First-principles data

## Ca₂LaSe₄Y (No. 10)
r2SCAN+rVV10 results
plasma frequency: 3.97 eV
Fermi-surface rms average of vF: 6.30 ×10⁵ m/s
electrical resistivity times electron MFP: 20.5 ×10⁻¹⁶ Ω m²
lowest free-carrier plasma energy: 3.33 eV
ωp,max: 4.32 eV
resistivity × MFP along the best axis: 17.7 ×10⁻¹⁶ Ω m²

## IrOPY (No. 129)
DFT-r2SCAN results
plasma frequency: 3.66 eV
Fermi-surface rms average of vF: 6.05 ×10⁵ m/s
electrical resistivity times electron MFP: 22.5 ×10⁻¹⁶ Ω m²
lowest free-carrier plasma energy: 0.65 eV
ωp,max: 4.46 eV
resistivity × MFP along the best axis: 15.2 ×10⁻¹⁶ Ω m²

## VNiPd (Pmmm)
DFT-r2SCAN results
plasma frequency: 2.46 eV
Fermi-surface rms average of vF: 2.06 ×10⁵ m/s
electrical resistivity times electron MFP: 19.0 ×10⁻¹⁶ Ω m²
lowest free-carrier plasma energy: 1.71 eV
ωp,max: 2.97 eV
resistivity × MFP along the best axis: 14.4 ×10⁻¹⁶ Ω m²

## Y2PtAs2 (P63mc)
DFT-r2SCAN results
plasma frequency: 1.86 eV
Fermi-surface rms average of vF: 4.58 ×10⁵ m/s
electrical resistivity times electron MFP: 67.2 ×10⁻¹⁶ Ω m²
lowest free-carrier plasma energy: 1.85 eV
ωp,max: 1.86 eV
resistivity × MFP along the best axis: 61.1 ×10⁻¹⁶ Ω m²

## PtSn₃Sr₂ (No. 8)
DFT-r2SCAN results
plasma frequency: 2.56 eV
Fermi-surface rms average of vF: 4.90 ×10⁵ m/s
electrical resistivity times electron MFP: 38.8 ×10⁻¹⁶ Ω m²
lowest free-carrier plasma energy: 2.01 eV
ωp,max: 2.87 eV
resistivity × MFP along the best axis: 30.3 ×10⁻¹⁶ Ω m²

## CaLa2Cu (P4mm)
DFT-r2SCAN results
plasma frequency: 3.52 eV
Fermi-surface rms average of vF: 3.76 ×10⁵ m/s
electrical resistivity times electron MFP: 15.9 ×10⁻¹⁶ Ω m²
lowest free-carrier plasma energy: 2.92 eV
ωp,max: 3.78 eV
resistivity × MFP along the best axis: 13.6 ×10⁻¹⁶ Ω m²

## RuPd4 (I4/m)
DFT-r2SCAN results
plasma frequency: 3.61 eV
Fermi-surface rms average of vF: 2.57 ×10⁵ m/s
electrical resistivity times electron MFP: 11.6 ×10⁻¹⁶ Ω m²
lowest free-carrier plasma energy: 3.59 eV
ωp,max: 3.65 eV
resistivity × MFP along the best axis: 10.6 ×10⁻¹⁶ Ω m²

## B₆MoV₂ (No. 191)
DFT-r2SCAN results
plasma frequency: 5.56 eV
Fermi-surface rms average of vF: 5.08 ×10⁵ m/s
electrical resistivity times electron MFP: 8.78 ×10⁻¹⁶ Ω m²
lowest free-carrier plasma energy: 5.02 eV
ωp,max: 6.51 eV
resistivity × MFP along the best axis: 6.30 ×10⁻¹⁶ Ω m²